Computed values

Crystal; Space group; Case; Method; Distance from B to its nearest atom (at the core, charge +1) [Å]; Löwdin charge of B (at the core, charge +1) [e]; Distance of its best site from the core's centre (charge +1) [Å]; Excess Voronoi volume of its best site in the clean core (charge +1) [%]
hexagonal silicon carbide (SiC); P6_3mc, No. 186; B substituting for Si at the 90° Si-core basal Shockley partial, 4H polytype, Burgers vector 1/3⟨1-100⟩, line along ⟨11-20⟩, glide plane (0001), core structure: glide set, with the double-period reconstruction, one defect per 12.3 Å of line; r2SCAN; 1.61; 0.18; 2.9; -4.0